Calculated properties

formula; space group; case; theory; remark; result
Na4Ni5O10; P-1; (2-21) surface; r2SCAN+U; -; ionization potential 4.93 eV
indium tantalate (InTaO4); C2/m; -; HSE06 hybrid DFT; -; "computed least direct gap 5.75 eV; density 7.02 g/cm³; energy above competing phases 31 meV/atom"
Nb2IrB2; Pnnm; -; r2SCAN meta-GGA; -; "density 11.10 g/cm³; energy above competing phases 48 meV/atom; cohesive energy 7.20 eV/atom; states at Fermi level 0.42 per eV per atom"
YZr4N4; I4/m; (310) surface; r2SCAN meta-GGA; on (310), next to Y and Zr; energy of H2's fragments side by side in r2SCAN -1.77 eV
strontium magnesium tungstate (Sr2MgWO6); I4/m; -; r2SCAN meta-GGA; -; "density 6.45 g/cm³; energy above competing phases -56 meV/atom; cohesive energy 6.04 eV/atom"
defect chalcopyrite ZnGa2S4; I-4; -; an optimally tuned hybrid (PBE-based); -; "tuned share of exact exchange at short range 29.3 %; spread of the Wannier function that it's tuned on 2.06 Å²"
BSe3Tl; Cc; -; HSE06 hybrid DFT; -; "computed least direct gap 2.19 eV; computed band gap with spin-orbit coupling 1.57 eV"
AlAs3Pt7Sr2; I-4m2; -; r2SCAN meta-GGA; -; net moment 0.00 μB per atom